formula  system  theory  remark  adsorption energy ΔE$_{ads}$ (exothermic negative) [eV]
Ru(hfac)2(CO)2 adsorbed on Ru(0001) precovered with 15.7 Zn per nm²  1.59 nm² cell, hfac: hexafluoroacetylacetonate  rev-vdW-DF2  this method missed its lab check on clean surfaces  -0.45